TASK run on C on Si's site near the interface of nitrided SiO2 on the polar faces of 4H-SiC, 3.9 Å into the 4H-SiC from interface 2, the C face, (000-1), of 4H-SiC against nitrided SiO2, at a site bonded to 4 C (remark: one site in one model; shallow levels aren't counted) finished: stable charge state q at EF = EV (4H-SiC) = 0.00 e, lowest-formation-energy charge state at the 4H-SiC conduction band minimum = -2 e